Computed values

DFT (r2SCAN) predicts that Cr2Ni3AuPd2 in Fmmm has a total magnetic moment per atom of 0.7 μB per atom.

GAM gives Al1 Ni1 P1 in No. 187 (on the lattice of MgNiP) a total magnetic moment per atom of 0.0 μB per atom.

DFT (PBEsol) predicts that corundum-type V2O3 in No. 167 (-3.6% biaxial strain in the (10-10) plane, other dimensions held) has a total magnetic moment per atom of 0.4 μB per atom.

r2SCAN+rVV10 predicts that I6 Na2 Ru1 in No. 148 has a total magnetic moment per atom of 0.2 μB per atom.

optB86b-vdW gives F6 Mo1 Pb1 in No. 148 a total magnetic moment per atom of 0.2 μB per atom.

optB88-vdW predicts that Hf2 Mo1 S6 in No. 148 has a total magnetic moment per atom of 0.2 μB per atom.

hybrid DFT (HSE06) predicts that Ni3 O8 in No. 148 (remark: not the ground state) has a total magnetic moment per atom of 0.4 μB per atom.

DFT (PBEsol) gives Fe3 S4 in No. 227 (at 5 GPa) (remark: doubtful) a total magnetic moment per atom of 0.3 μB per atom.

HISS predicts that Sc2MnRu2Sn in C2/m has a total magnetic moment per atom of 0.5 μB per atom.

DFT-LDA predicts that Co1 Fe2 Ni1 Pt2 in No. 99 has a total magnetic moment per atom of 1.5 μB per atom.

DFT (r2SCAN) gives rhombohedral LaFeO3 (+1.2% biaxial strain in the (0001) plane) a total magnetic moment per atom of 1.0 μB per atom. Experimentally, unstrained LaFeO3 (orthorhombic perovskite, Pnma) has a saturation moment per atom of 0.0088 μB (single crystal, in a saturating field, weak ferromagnetic moment of canted antiferromagnet, bulk).

LDA+SOC gives Co2 Fe1 N1 Pd1 in No. 123 (+1.12% shear strain between [110] and [001]) a total magnetic moment per atom of 1.2 μB per atom.

hybrid DFT (HSE06) predicts that Fe1 Hf2 Pd9 in No. 164 (remark: not the ground state) has a total magnetic moment per atom of 0.4 μB per atom.

PBEsol+SOC gives Ga2 Mn1 Ni3 in No. 164 (-0.75% biaxial strain in the (0001) plane) a total magnetic moment per atom of 0.6 μB per atom.

DFT-LDA predicts that Er1 F1 O1 in No. 129 has a total magnetic moment per atom of 1.0 μB per atom.

DFT (PBEsol) predicts that Co1 Lu2 Mg1 O6 in No. 148 has a total magnetic moment per atom of 0.1 μB per atom.

DFT (PBEsol) gives Mn2AlB2 MAB phase in Cmmm (-1% uniaxial strain along [100]) a total magnetic moment per atom of 0.1 μB per atom.

optB86b-vdW gives Mn1 Rh2 Ti1 in No. 225 a total magnetic moment per atom of 1.2 μB per atom.

DFT-LDA predicts that Cu1 Mn1 in No. 123 (on the lattice of MnPd) has a total magnetic moment per atom of 0.0 μB per atom.

PBEsol+SOC predicts that MoMn2Pt in P4/mmm (remark: doubtful) has a total magnetic moment per atom of 0.5 μB per atom.

r2SCAN+rVV10 gives Mn1 S2 in No. 166 (+2.4% biaxial strain in the (0001) plane) a total magnetic moment per atom of 1.0 μB per atom.

AM05 predicts that Cu1 Ti3 Zn2 in No. 123 (remark: doubtful) has a total magnetic moment per atom of 0.0 μB per atom.

vdW-DF2 gives Ge1 Ni2 O4 in No. 227 (at 16 GPa) a total magnetic moment per atom of 0.6 μB per atom.

PBEsol+SOC gives Co3 S4 Ta1 in No. 215 (remark: not the ground state) a total magnetic moment per atom of 0.7 μB per atom.